Calculations on the scission of the Si-N bond of Si(NH2)3-N(SiH3)2 (a Si3N4 model cluster) by NH2O⁻ in aqueous solution (3 added explicit waters, c(etchant) = 1 mol/L, along the associative path) with ωB97M-V/C-PCM//B3LYP-D4 (remark: this method missed its lab check) yield a Gibbs energy of the reactant complex relative to the separated reactants (25 °C) of 27.9 kJ/mol, a Gibbs energy of the first transition state relative to the separated reactants (Si-O forms, 25 °C) of 102.4 kJ/mol, a Gibbs energy of the intermediate relative to the separated reactants (adduct, 25 °C) of 26.9 kJ/mol, a Gibbs energy of the second transition state relative to the separated reactants (Si-N breaks, 25 °C) of 55.5 kJ/mol and a Gibbs energy of the product complex relative to the separated reactants (25 °C) of -1.4 kJ/mol.

Calculations on gaseous InCpMe2⁻ (doublet, rearranged, anion of: (cyclopentadienyl)dimethylindium) with ωB97X-D3(BJ) yield a zero-point energy of 4.130 eV.

Calculations on a Zr_Al center in θ-Al2Cu with GGA-PBEsol (remark: not checked against measurements) yield a relaxation volume of 5.8 Å³, a slope of the formation energy with tensile biaxial strain in the (001) plane of 35 meV/% and a slope of the formation energy with tensile strain under uniaxial stress along [100] of 11 meV/%.

Calculations on one additional H atom incorporated in an amorphous Ni50Zr50 matrix (in one cell, at the highest saddle of the easiest endless path, with nearby atoms Ni 1.65, Zr 2.06, Zr 2.08, Zr 2.14 Å away, without zero-point energy) with r2SCAN meta-GGA (remark: this method missed its lab check on diffusion barriers; for H in metallic glasses such barriers are mostly above the measured ones; a learned potential made the glass) yield an activation energy of permeation (per atom, from H2 gas) of -0.23 eV.

With r2SCAN-D4//PBE0-D3(BJ), we obtain for the gas-phase reaction Rh(Me-amd)(C2H4)2 + NH3 → Rh(NH2)(C2H4)2 + HMe-amd (Me-amd: N,N'-dimethylacetamidinato) (remark: not checked against measurements; the saddle lies below the separated products; the barrier from the reactants' complex may be much higher) an activation enthalpy at 298 K (one step, from separated reactants) of -10.6 kJ/mol.

With HSE06 on r2SCAN geometries, we obtain for an O atom (bonded to 4 In; 3.78 Å from the defect) at interstitial H (charge +1; as a hydroxyl; nearest metals In at 2.7 Å, In at 2.7 Å, In at 2.8 Å, In at 3.0 Å and In at 3.1 Å) in amorphous In-Ga-Zn oxide (In:Ga:Zn = 4:1:1) (remark: such values missed their lab check; a learned potential made the glass; the structure isn't a minimum in HSE06; includes a lasting rearrangement of the glass) a quadrupole coupling C_Q of ¹⁷O of -1.34 MHz.

With harmonic transition-state theory on RPBE//rev-vdW-DF2, we obtain for CH2NCH* dissociation to CHNCH* + H* on the CoAl(110) surface exposing both Al and Co a log10 of the forward rate constant in s⁻¹ (200 °C) of 7.0, a log10 of the forward rate constant in s⁻¹ (300 °C) of 8.2, a log10 of the forward rate constant in s⁻¹ (400 °C) of 9.2 and a log10 of the backward rate constant in s⁻¹ (300 °C, per site at unit coverages) of 9.0.

With HSE06 on r2SCAN geometries, we obtain for a Zn atom (neighbours O at 1.92, 1.94 and 1.94 Å; H at 1.64 Å; nearest metal Zn at 2.68 Å; 1.64 Å from the defect) at an O vacancy holding one H (charge -1; as H on metal; the missing O was bonded to 1 In and 3 Zn; nearest metals Zn at 1.5 Å, Zn at 1.8 Å, In at 2.0 Å, Zn at 2.5 Å and Zn at 3.1 Å) in amorphous oxide of In and Zn in the atomic ratio 1:3 (remark: such values missed their lab check; a learned potential made the glass; it may ionize in a larger cell; metals trap two of the electrons, and in HSE06 such forms are almost never as stable as charge +1; the sign means little, as η is near 1) a quadrupole coupling C_Q of ⁶⁷Zn of -14.7 MHz and a field-gradient asymmetry η of 0.95.

With r2SCAN+rVV10, we obtain for an isolated Ni atom on suspended single-layer h-BN containing a V_B, strained 6% biaxially in tension (at its final position after adsorption) (remark: this method missed its lab check) a distance from the sheet's mid-plane of 0.45 Å.

Calculations on TiO2:In,F (rutile, 2 In_Ti + 2 F_O in 8 f.u.) (lowest arrangement found, stress-free, space group Amm2) with GGA-PBEsol (remark: not checked against measurements) yield a lowest zone-center optical phonon (24-atom cell, no LO-TO splitting) of 72 cm-1 and a highest zone-center optical phonon (24-atom cell, no LO-TO splitting) of 796 cm-1.

Calculations on an O atom (bonded to 3 In and 1 Zn at 1.94 to 2.25 Å) in amorphous In-Zn oxide (In:Zn = 1:1) (defect-free, quenched sample 4) with LAK on r2SCAN geometries (remark: such values missed their lab check; a learned potential made the glass) yield a quadrupole coupling C_Q of ¹⁷O of 1.72 MHz.

Calculations on a C atom (bonded to H and 2 O, and to N of the surface) of intact adsorbed HCOOH on bare AlN(10-10) surface (adsorption density 1.08 nm⁻²) with HSE06 ΔSCF on r2SCAN+rVV10 geometries (remark: its lab check passed, but had no case like this; at best metastable, as a reacted form is lower) yield a core-level C 1s binding energy (from the vacuum level of the adsorbate-free surface, calibrated to one measured line) of 292.67 eV.

With scalar-relativistic r2SCAN, we obtain for a neutral Ga atom interacting with a neutral Kr atom in vacuum (lowest electronic state found, positive when Kr carries the partial positive charge) a dipole moment (2 Å apart) of 4.03 D, a dipole moment (2.2 Å apart) of 3.28 D, a dipole moment (2.4 Å apart) of 2.56 D, a dipole moment (2.6 Å apart) of 1.94 D, a dipole moment (2.8 Å apart) of 1.43 D and a dipole moment (3 Å apart) of 1.03 D.

With transition-state theory on r2SCAN+rVV10, we obtain for the reaction Hf(NO3)4 → Hf(NO3)4* (between the inhibitors) at a full inhibitor layer of acetylacetone (enol) (bound by Hacac → C5H7O2* + ½ H2; 2.5 per nm²) on clean Ru(0001) (1.57 nm² supercell, gas pressure 10 Pa) (remark: not checked against measurements; from a constrained structure, not a true saddle; the adsorbed precursor is ionized, so this holds only at about one per cell; the inhibitors move aside, over an unknown barrier; the top may be a constrained point on the way into the layer; with estimated vibrations) a log10 of the prefactor of the reaction from the adsorbed state in s⁻¹ (250 °C) of 12.1 and a log10 of the rate constant of the reaction from the adsorbed state in s⁻¹ (250 °C) of 5.3.

With optB88-vdW//r2SCAN+rVV10, we obtain for the reaction SiCl4 → SiCl3* + Cl* on amorphous Al2O3 with 7.2 OH per nm² (1.11 nm² cell) (remark: not checked against measurements; a product has no bond to the surface, and might desorb; one patch of a glass that a learned potential made; other bonds change too; the slab has a lower form) a reaction energy (from the separated reactants to the adsorbed products, with the surface annealed) of -1.09 eV.

With r2SCAN+rVV10, we obtain for a 5-atom titanium cluster supported on monolayer HfS2 in the 1T phase (most favorable adsorption geometry found, cluster unreacted with the surface) (remark: this method missed its lab check) a binding energy per atom against isolated adatoms (positive if bound) of -0.20 eV, an energy to detach one atom as an isolated adatom of 0.13 eV, an energy per atom relative to the bulk metal of 0.93 eV, a binding energy per atom against free atoms (positive if bound) of 3.94 eV and an energy to split into adsorbed clusters of 3 and 2 atoms of -0.45 eV.

With HSE06 on r2SCAN geometries, we obtain for an In atom (bonded to 5 O at 2.07 to 2.28 Å) in amorphous indium gallium zinc oxide with an atomic ratio of In:Ga:Zn = 3:1:2 (defect-free, melt-quenched sample 1) (remark: such values missed their lab check, which had only other elements; a learned potential made the glass) a quadrupole coupling C_Q of ¹¹⁵In of 99 MHz.

Calculations on the initial uptake of (1-ethyl-1,4-cyclohexadiene)(ethylbenzene)ruthenium after the inhibitor acetic acid (100 Pa; a full layer wherever it stays) on bare Ru(0001) surface relative to amorphous SiO2 with 4.1 OH nm⁻² (gas-phase precursor at a pressure of 10 Pa) with transition-state theory on r2SCAN+rVV10 (no better than guessing on published processes) (remark: this method missed its lab check on sticking probabilities; first steps on ideal surfaces, not a film's selectivity; one patch of a glass that a learned potential made; the reference surface relaxed to a lower form; the slab has a lower form; this approach missed its lab check on selectivity; uptake on Ru(0001) is rough; uptake on SiO2 is rough) yield a log10 of the uptake rate on Ru(0001) over that on SiO2 (150 °C) of -10.7 and a log10 of the uptake rate on Ru(0001) over that on SiO2 (250 °C) of -9.3.

With HSE06 on r2SCAN geometries, we obtain for InP (F-43m) with C on 3.12% of the P sites (6.1×10²⁰ cm⁻³) (periodic array of neutral dopants, at the undoped r2SCAN+rVV10 lattice, no spin-orbit coupling) (remark: not checked against measurements) a Fermi level below the valence band edge of 0.179 eV and a Fermi level below the conduction band edge of 1.452 eV.

Calculations on gaseous WH2⁻ (sextet, anion of: tungsten dihydride) with ωB97X-D3(BJ) yield a zero-point energy of 0.195 eV.

With r2SCAN+rVV10, we obtain for one H2O molecule in amorphous silicon oxycarbide with 9% C and no H (modelled as Si42C10O64) (at one cell's lowest site, centred 2.11 Å from the nearest atom of the undisturbed glass, closest contact O to Si 1.85 Å, at rest) (remark: the glass is a bond-switching model; for the intact gas, which may also react with the glass) a harmonic wavenumber of the guest with the glass held still (highest mode) of 3660 cm-1, a harmonic wavenumber of the guest with the glass held still (2nd highest mode) of 3570 cm-1, a harmonic wavenumber of the guest with the glass held still (3rd highest mode) of 1550 cm-1, a harmonic wavenumber of the guest with the glass held still (4th highest mode) of 880 cm-1, a harmonic wavenumber of the guest with the glass held still (5th highest mode) of 600 cm-1 and a harmonic wavenumber of the guest with the glass held still (6th highest mode) of 440 cm-1.

Calculations on the 24 In atoms in InGaZnO4 in the amorphous phase (defect-free, melt-quenched sample 2) with r2SCAN meta-GGA (remark: such values missed their lab check, which had only other elements; a learned potential made the glass) yield a mean size of the quadrupole coupling C_Q of ¹¹⁵In (over all) of 189 MHz, a mean size of the quadrupole coupling C_Q of ¹¹⁵In (over the 12 bonded to 5 O) of 221 MHz and a mean size of the quadrupole coupling C_Q of ¹¹⁵In (over the 12 bonded to 6 O) of 156 MHz.

Calculations on Mn on N's site in Ta2N (space group P-31m) (the lowest of the inequivalent sites, rich limits set by the pure elements or spontaneous vacancies, ignoring other compounds) with r2SCAN meta-GGA (remark: not checked against measurements) yield a solution energy (Ta-rich, Mn from bulk Mn) of 4.04 eV and a solution energy (N-rich, Mn from bulk Mn) of 7.13 eV.

Calculations on the etch step (*Ge)(*Si)(*SiCl)SiCl + Cl2(g) → (*Ge)(*Si)SiCl2 + *SiCl2 (Cl2 breaking the Si-Si dimer bond; Ge in place of one of the site's Si neighbours) on Si(100)(2×1)-Cl, one Cl atop each dimer atom (surface area of 1.18 nm² per cell) with RPBE//r2SCAN+rVV10 (remark: not checked against measurements) yield an adsorption energy before reaction (negative if bound) of 0.13 eV and a reaction energy (from the separated reactants to the product) of -0.01 eV.

Calculations on AlHI* dissociation to AlH* + I* on the Al3Sc(111) surface exposing both Al and Sc with optB88-vdW//rev-vdW-DF2 (remark: the same calculation in rev-vdW-DF2 missed its lab check) yield an activation barrier from the adsorbed reactant of 0.11 eV.

With transition-state theory on ωB97M-V//r2SCAN+rVV10, we obtain for the reaction Hf(NMe2)4 → HfC8H24N4(H)* (in which the surface's O-H bond parts, with what it took from the surface in brackets; Hf(NMe2)4 = tetrakis(dimethylamido)hafnium) at a full inhibitor layer of trimethoxy(phenyl)silane (bound by SiPh(OMe)3 + H* → SiC8H11O2* + CH4O; 2.5 per nm²) on amorphous HfO2 with 6.7 OH/nm² (1.19 nm² supercell, gas pressure 10 Pa) (remark: not checked against measurements; a product has no bond to the surface, and might desorb; a surface atom is drawn up, over an unknown barrier; an unconfirmed saddle; one patch of a glass that a learned potential made; the product can fall back, so it assumes a further step that takes 1 s; with estimated vibrations) a log10 of the net rate per site in s⁻¹, ignoring competing reactions (150 °C) of -29.8, a log10 of the net rate per site in s⁻¹, ignoring competing reactions (250 °C) of -28.1 and a log10 of the net rate per site in s⁻¹, ignoring competing reactions (350 °C) of -26.9.

With ωB97M-V//PBE0-D3(BJ), we obtain for gaseous RuCpMe(CO)2 a ground-state spin multiplicity of 1.

With PBEsol ΔSCF on r2SCAN+rVV10 geometries, we obtain for an O atom (bonded to 2 O, and to Ir of the surface) of intact adsorbed O3 on clean Ir(111) (adsorption density 0.98 nm⁻²) (remark: at best metastable, as a reacted form is lower) a core-level O 1s binding energy (from the Fermi level, calibrated to one measured line) of 532.97 eV.

Calculations on the reaction MoBr* → Mo* + Br* on Si-terminated tetragonal MoSi2(112) precovered with 7.3 Si per nm² (in-plane cell area 1.24 nm²) with harmonic transition-state theory on RPBE//rev-vdW-DF2 (remark: the search may have missed a lower arrangement of the layer; only an estimate, as no saddle converged) yield a log10 of the forward rate constant in s⁻¹ (200 °C) of 7.6, a log10 of the forward rate constant in s⁻¹ (300 °C) of 8.4 and a log10 of the forward rate constant in s⁻¹ (400 °C) of 9.0.

Calculations on the surface reaction MoO2I2* + Si* ⟶ MoO2I* + SiI* on the Mo(321) slab with harmonic transition-state theory on r2SCAN+rVV10//rev-vdW-DF2 (remark: the same calculation in rev-vdW-DF2 missed its lab check on barriers; no saddle, and the path may rise further) yield a log10 of the forward rate constant in s⁻¹ (200 °C, per site at unit coverages) of -11.0, a log10 of the forward rate constant in s⁻¹ (300 °C, per site at unit coverages) of -6.7 and a log10 of the forward rate constant in s⁻¹ (400 °C, per site at unit coverages) of -3.7.

With HSE06 on r2SCAN geometries, we obtain for an O atom (bonded to 1 In and 2 Ga; 2.50 Å from the defect) at an O vacancy holding two H (charge 0; as two H on metals; the missing O was bonded to 3 In and 1 Ga; nearest metals Ga at 1.8 Å, In at 2.3 Å, In at 2.7 Å, In at 2.7 Å and In at 3.4 Å) in amorphous indium gallium zinc oxide with an atomic ratio of In:Ga:Zn = 3:1:1 (remark: such values missed their lab check; a learned potential made the glass) a quadrupole coupling C_Q of ¹⁷O of 5.58 MHz.

With scalar-relativistic MP2, we obtain for an isolated pair of neutral B and Lu atoms (lowest electronic state found, relative to the separate atoms) (remark: not checked against measurements) an interaction energy (0.15 Å apart) of 10522.2 eV, an interaction energy (0.2 Å apart) of 5797.0 eV, an interaction energy (0.25 Å apart) of 3507.2 eV, an interaction energy (0.35 Å apart) of 1545.2 eV, an interaction energy (0.4 Å apart) of 1073.2 eV and an interaction energy (0.45 Å apart) of 761.1 eV.